Calculated properties

monoclinic Pt2Cu2AsPS4 in No. 8
functional: DFT-LDA
DOS near EF (about ±0.4 eV): 0.158 states/eV per atom

monoclinic TaNb3PN3 in No. 8
functional: optB88-vdW
DOS near EF (about ±0.4 eV): 0.139 states/eV per atom

monoclinic intermetallic Ni3Cu2Ga in No. 10
functional: HSE06 hybrid DFT
remark: doubtful: it relaxed to a cell whose proportions differ from the given one's by over 8%
DOS near EF (about ±0.4 eV): 0.285 states/eV per atom

AlB2-type MgB2
functional: LDA (VWN)
DOS near EF (about ±0.4 eV): 0.230 states/eV per atom

ScFe in Pm-3m
functional: DFT-LDA
DOS near EF (about ±0.4 eV): 1.518 states/eV per atom
spin polarization around the Fermi energy: -39.59 %
largest single-site spin moment (m_max): 0.595 μB

tetragonal intermetallic ZrRuIrIn in No. 119
functional: HSE06 hybrid DFT
DOS near EF (about ±0.4 eV): 0.116 states/eV per atom

trigonal BaAlSb2O8 in No. 164
functional: DFT (PBEsol)
DOS near EF (about ±0.4 eV): 0.776 states/eV per atom

tetragonal iron nitride (FeN) in No. 139
functional: HSE03
DOS near EF (about ±0.4 eV): 0.264 states/eV per atom
ω_max(Γ) of the simulation cell: 533.0 1/cm
largest single-site spin moment (m_max): 3.951 μB

C16 Zr2Ni in I4/mcm
functional: LAK
DOS near EF (about ±0.4 eV): 1.023 states/eV per atom

orthorhombic strontium iron cobalt silicide (SrFeCoSi2) in No. 22
functional: optPBE-vdW
DOS near EF (about ±0.4 eV): 0.608 states/eV per atom

trigonal strontium mercury magnesium phosphide (Sr3Hg2Mg2P4) in No. 164
functional: OFR2
DOS near EF (about ±0.4 eV): 0.334 states/eV per atom

rhombohedral ordered Pd3Te1.5Se0.5 in No. 146
functional: r2SCAN meta-GGA
DOS near EF (about ±0.4 eV): 0.363 states/eV per atom
ω_max(Γ) of the simulation cell: 201.4 1/cm
alloy formation enthalpy from the R32 parent compounds Pd3Te2 and Pd3Se2: 1.389 meV per atom

orthorhombic ordered TiW0.5Mo0.5SSe3 in No. 25
functional: rVV10
DOS near EF (about ±0.4 eV): 0.583 states/eV per atom

monoclinic intermetallic Ca4CuAu3Ga2 in No. 8
functional: DFT (PBEsol)
DOS near EF (about ±0.4 eV): 0.497 states/eV per atom
modulus of rigidity (Hill average): 25.00 GPa
Young's modulus E in the Hill approximation: 66.37 GPa
ω_max(Γ) of the simulation cell: 212.0 1/cm
alloy formation enthalpy from the Immm parent compounds Ca2Cu2Ga and Ca2Au2Ga: -8.373 meV per atom
Voigt-Reuss-Hill Poisson ratio ν_VRH: 0.328

orthorhombic InGa5PBi5 in No. 25
functional: r2SCAN+D4
DOS near EF (about ±0.4 eV): 0.104 states/eV per atom

tetragonal ordered GeAs0.5P0.5 in No. 109
functional: r2SCAN meta-GGA
DOS near EF (about ±0.4 eV): 0.220 states/eV per atom
ω_max(Γ) of the simulation cell: 322.8 1/cm
alloy formation enthalpy from the I4mm parent compounds GeP and GeAs: 14.31 meV per atom